DFT results

compound; space group; case; theory; result
tetragonal Ca2RhNiGe2; #115; -; PET-OMat-S (machine-learned potential); volume 19.9 Å³ per atom
wurtz-stannite MgCu2SiSe4; -; sheared by +2.25% between the [010] and [100] axes; vdW-DF3-opt1; "energy relative to the unstrained cell 0.747 meV/atom; shear stress 0.480 GPa"